First-principles data

Q: What does rev-vdW-DF2 give for SiBr2 adsorbed on Si-terminated NbSi2(10-12) (remark: this method missed its lab check on binding energies)?
A: The harmonic free energy of adsorption at 10 Pa (200 °C) is -0.78 eV, the harmonic free energy of adsorption at 10 Pa (300 °C) is -0.52 eV and the harmonic free energy of adsorption at 10 Pa (400 °C) is -0.26 eV.

Task: estimate the RPBE//rev-vdW-DF2 result for CH3CCH on the Si-terminated IrSi(011) surface (axes b < a < c) (remark: the same calculation in rev-vdW-DF2 missed its lab check on binding energies).
Answer: harmonic free energy of adsorption at 10 Pa (200 °C) 0.07 eV, harmonic free energy of adsorption at 10 Pa (300 °C) 0.34 eV and harmonic free energy of adsorption at 10 Pa (400 °C) 0.62 eV

Task: estimate the rev-vdW-DF2 result for atomic chlorine adsorbed on Si-terminated NiSi2(111) (remark: this method missed its lab check on binding energies).
Answer: harmonic free energy of adsorption at 10 Pa (200 °C) -2.60 eV, harmonic free energy of adsorption at 10 Pa (300 °C) -2.40 eV and harmonic free energy of adsorption at 10 Pa (400 °C) -2.20 eV

Task: estimate the optB88-vdW//rev-vdW-DF2 result for AlCl2I on the Al/Ni-terminated (110) surface of NiAl (remark: the same calculation in rev-vdW-DF2 missed its lab check on binding energies; a pose with a barely broken bond is lower; some starts fell apart, so it may be short-lived).
Answer: harmonic free energy of adsorption at 10 Pa (200 °C) -0.53 eV, harmonic free energy of adsorption at 10 Pa (300 °C) -0.28 eV and harmonic free energy of adsorption at 10 Pa (400 °C) -0.02 eV

Task: estimate the optB88-vdW//rev-vdW-DF2 result for AlH2(N(CH3)2) adsorbed at the Al/Rh-terminated (110) face of RhAl (remark: the same calculation in rev-vdW-DF2 missed its lab check on binding energies).
Answer: harmonic free energy of adsorption at 10 Pa (200 °C) -1.82 eV, harmonic free energy of adsorption at 10 Pa (300 °C) -1.58 eV and harmonic free energy of adsorption at 10 Pa (400 °C) -1.34 eV

Q: What does r2SCAN+rVV10//rev-vdW-DF2 give for CH3CH(CH3)NC(CH3)NC(CH3)CH3 on Cu(111) (remark: the same calculation in rev-vdW-DF2 missed its lab check on binding energies)?
A: The harmonic free energy of adsorption at 10 Pa (200 °C) is 0.01 eV, the harmonic free energy of adsorption at 10 Pa (300 °C) is 0.33 eV and the harmonic free energy of adsorption at 10 Pa (400 °C) is 0.64 eV.

Q: What does optB88-vdW//rev-vdW-DF2 give for SiF2I2* on the Si-terminated RhSi(011) surface (MnP structure type, axes b < a < c) (remark: the same calculation in rev-vdW-DF2 missed its lab check on binding energies)?
A: The harmonic free energy of adsorption at 10 Pa (200 °C) is 0.54 eV, the harmonic free energy of adsorption at 10 Pa (300 °C) is 0.79 eV and the harmonic free energy of adsorption at 10 Pa (400 °C) is 1.05 eV.

Task: estimate the optB88-vdW//rev-vdW-DF2 result for Si-terminated hexagonal MoSi2(10-11) with adsorbed SiBrI3 (remark: the same calculation in rev-vdW-DF2 missed its lab check on binding energies).
Answer: harmonic free energy of adsorption at 10 Pa (200 °C) 0.52 eV, harmonic free energy of adsorption at 10 Pa (300 °C) 0.79 eV and harmonic free energy of adsorption at 10 Pa (400 °C) 1.06 eV